Computed values

Crystal  Symmetry  System  Theory  Remark  Effective vibrational quantum ħΩ at charge -2 along the generalized coordinate Q between charge states -2 and -3 [meV]  Structural relaxation energy of the q = -3 state from the atomic positions of the q = -2 state [eV]  Huang-Rhys parameter for charge state -3, from the relaxed geometry of charge state -2  Effective vibrational quantum ħΩ at charge -3 along the generalized coordinate Q between charge states -2 and -3 [meV]  Emission linewidth at 0 K for electron capture by the -2 charge state [eV]
monoclinic HfO2  P21/c  Li on Hf's site, net spin 1 μB at charge -2 and 0 μB at charge -3  r2SCAN meta-GGA  one charge is never the lowest (negative U); such values missed their lab check  26  1.21  30  35  0.57